{"formula": "TiZrNSe", "sg": "No. 160", "case": "same cell size and shape as ZrTiCSe", "xc": "PBEsol", "bulk resistivity at room temperature [micro-ohm cm]": 34.2}
{"formula": "V2CGe MAX phase", "observed": "resistivity = 36 μΩ cm (300 K)", "xc": "PBEsol", "bulk resistivity at room temperature [micro-ohm cm]": 22.7}
{"formula": "GaTiHfC", "sg": "No. 164", "xc": "r²SCAN", "bulk resistivity at room temperature [micro-ohm cm]": 18.3}
{"formula": "SrMg2PtGa", "sg": "I4mm", "xc": "r²SCAN", "bulk resistivity at room temperature [micro-ohm cm]": 15.2}
{"formula": "Zr2Se", "sg": "No. 194", "xc": "r²SCAN", "remark": "doubtful", "bulk resistivity at room temperature [micro-ohm cm]": 110.6}
{"formula": "Ta2MoWC2", "sg": "P3m1", "xc": "PBEsol", "bulk resistivity at room temperature [micro-ohm cm]": 14.8}
{"formula": "SnRh3", "sg": "No. 194", "case": "same cell size and shape as Ni3Sn", "xc": "PBEsol", "bulk resistivity at room temperature [micro-ohm cm]": 14.6}
{"formula": "ZnPt6Sc", "sg": "No. 123", "xc": "r²SCAN", "bulk resistivity at room temperature [micro-ohm cm]": 18.5}
{"formula": "Rh2BaGeP", "sg": "No. 107", "xc": "PBEsol", "bulk resistivity at room temperature [micro-ohm cm]": 34.3}
{"formula": "SnAgNi2", "sg": "No. 194", "xc": "PBEsol", "bulk resistivity at room temperature [micro-ohm cm]": 9.1}
{"formula": "PdAuCa2", "sg": "No. 123", "xc": "PBEsol", "bulk resistivity at room temperature [micro-ohm cm]": 10.8}
{"formula": "ScTiNi4Al2", "sg": "P4/mmm", "xc": "PBEsol", "bulk resistivity at room temperature [micro-ohm cm]": 25.8}
{"formula": "GaPtSi", "sg": "No. 216", "xc": "r²SCAN", "remark": "doubtful: two programs disagree under PBEsol", "bulk resistivity at room temperature [micro-ohm cm]": 16.1}
{"formula": "Ag2LiMg4", "sg": "No. 166", "case": "same cell size and shape as Mg4PdAg2", "xc": "PBEsol", "bulk resistivity at room temperature [micro-ohm cm]": 5.8}
{"formula": "Hf3ZrCN3", "sg": "No. 38", "xc": "PBEsol", "bulk resistivity at room temperature [micro-ohm cm]": 12.5}
{"formula": "NiLuSiN", "sg": "No. 129", "xc": "PBEsol", "bulk resistivity at room temperature [micro-ohm cm]": 23.0}